Simulation summary

At the transition-state theory on ωB97M-V//PBE0-D3(BJ) level, the gas-phase reaction SiMe3(NHSiMe3) + HF → SiMe2F(NHSiMe3) + CH4 (remark: not checked against measurements; the barrier from the reactants' complex may be much higher) shows a log10(k′/s⁻¹), with k′ the pseudo-first-order rate constant at 100 Pa co-reactant and 200 °C of -11.4, a log10(k′/s⁻¹), with k′ the pseudo-first-order rate constant at 100 Pa co-reactant and 300 °C of -9.0 and a log10(k′/s⁻¹), with k′ the pseudo-first-order rate constant at 100 Pa co-reactant and 400 °C of -7.4.
According to transition-state theory on PBE0-D3(BJ)//ωB97M-V, the gas-phase reaction MoO2(acac)2 + NH3 → MoO2(NH2)(acac) + Hacac (acac: acetylacetonato) (remark: not checked against measurements; the saddle lies below the separated products; the barrier from the reactants' complex may be much higher) has a log10(k′/s⁻¹), with k′ the pseudo-first-order rate constant at 100 Pa co-reactant and 200 °C of -0.5, a log10(k′/s⁻¹), with k′ the pseudo-first-order rate constant at 100 Pa co-reactant and 300 °C of -0.1 and a log10(k′/s⁻¹), with k′ the pseudo-first-order rate constant at 100 Pa co-reactant and 400 °C of 0.2.
At the transition-state theory on r2SCAN-D4//PBE0-D3(BJ) level, the gas-phase reaction RuCp(allyl)(CO) + NH3 → RuCp(NH2)(CO) + propene (remark: not checked against measurements; the saddle lies below the separated products; the barrier from the reactants' complex may be much higher) shows a log10(k′/s⁻¹), with k′ the pseudo-first-order rate constant at 100 Pa co-reactant and 200 °C of -6.3, a log10(k′/s⁻¹), with k′ the pseudo-first-order rate constant at 100 Pa co-reactant and 300 °C of -4.8 and a log10(k′/s⁻¹), with k′ the pseudo-first-order rate constant at 100 Pa co-reactant and 400 °C of -3.7.
At the transition-state theory on CCSD(T)//PBE0-D3(BJ) level, the gas-phase reaction MoCpH(CO)3 + NH3 → MoCp(NH2)(CO)3 + H2 (remark: not checked against measurements; the barrier from the reactants' complex may be much higher) shows a log10(k′/s⁻¹), with k′ the pseudo-first-order rate constant at 100 Pa co-reactant and 200 °C of -28.2, a log10(k′/s⁻¹), with k′ the pseudo-first-order rate constant at 100 Pa co-reactant and 300 °C of -22.8 and a log10(k′/s⁻¹), with k′ the pseudo-first-order rate constant at 100 Pa co-reactant and 400 °C of -19.0.